Calculations on monoclinic HfWO5 in Pm (biaxial ε∥ = -1%, (001) plane) with r2SCAN yield a volume per atom of 12.6 Å³/atom.
Calculations on tetragonal Sr2FeIr4Ge3 in P-4m2 with PET-OMat-S (machine-learned potential) yield a heat of formation of -0.48 eV per atom.
With TASK, we obtain for monoclinic Cu2HgIn2S5 in Cm a calculated minimum direct band gap of 0.424 eV.
Calculations on rhombohedral TaNbS4 in R3m with r2SCAN+D3(BJ) yield an elastic constant C33 of 51.89 GPa, an elastic constant C44 of 14.82 GPa and a Hill-averaged Poisson ratio of 0.228.